| formula | space group | system | theory | remark | result |
|---|---|---|---|---|---|
| HfZrO4 | Pc | Ag on Hf's site, polar orthorhombic phase, Hf and Zr in alternate (001) planes, charge 0, spin 1/2, about C1 symmetry, nucleus: O with 1 Ag at 2.06 Å, 2 Zr at 2.15 to 2.31 Å and 1 Hf at 2.19 Å, 2.64 Å from the atom with the most spin | r2SCAN on HSE06 geometries | in a test radical the isotropic part was over 25% off the all-electron value | Fermi contact hyperfine coupling a_iso of ¹⁷O -5.50 MHz; A_dip(¹⁷O) (A∥ = A_iso + 2A_dip) -3.11 MHz |
| monoclinic HfO2 | P2_1/c | O-site N next to Hf-site Sc, charge -1, spin 1/2, on the O site with 4 Hf at a mean 2.20 Å, about C1 symmetry, nucleus: O with 2 Hf at 2.04 to 2.10 Å and 1 Sc at 2.07 Å, 2.63 Å from the atom with the most spin, mean of 2 alike | hybrid DFT (HSE06) | this charge is never the stable one | Fermi contact hyperfine coupling a_iso of ¹⁷O -14.2 MHz; A_dip(¹⁷O) (A∥ = A_iso + 2A_dip) -6.28 MHz; Voronoi spin population of the atom 0.036 electrons; s contribution to the site's PAW-sphere spin magnetisation 0.002 electrons; integrated p spin density inside the atomic PAW sphere 0.030 electrons |